Computed values

β-Si3N4(0001) with 6.0 F and 6.0 NH per nm², recoil ejection of H from the surface, kick 25° from the outward normal at a random open azimuth to the H atom, which has 1 H-N bond to the surface and lies 0.45 Å below the highest atom, 1.50 nm² cell at 0 K, one trajectory after a recoil of 5.845 eV by r2SCAN molecular dynamics => instantaneous restoring force experienced by H at time 2.02 fs 5.45 eV/Å, instantaneous restoring force experienced by H at time 5.49 fs 2.56 eV/Å, instantaneous restoring force experienced by H at time 42.12 fs -0.52 eV/Å, instantaneous restoring force experienced by H at time 49.06 fs -0.08 eV/Å, instantaneous restoring force experienced by H at time 54.45 fs 0.02 eV/Å, instantaneous restoring force experienced by H at time 60.73 fs 0.02 eV/Å
p(2×2)-reconstructed Ge(100) slab (initially adsorbate-free, tilted dimers) with HCl added at an areal density of 3.1 nm⁻², recoil ejection of H from the surface, kick along the outward normal to the H atom, which has 1 H-Ge bond to the surface and lies 0.52 Å below the highest atom, 1.28 nm² cell at 0 K, one trajectory after a recoil of 3.32 eV by r2SCAN molecular dynamics => instantaneous restoring force experienced by H at time 2.27 fs 2.78 eV/Å, instantaneous restoring force experienced by H at time 5.33 fs 1.69 eV/Å, instantaneous restoring force experienced by H at time 9.97 fs 0.67 eV/Å, instantaneous restoring force experienced by H at time 16.59 fs 0.25 eV/Å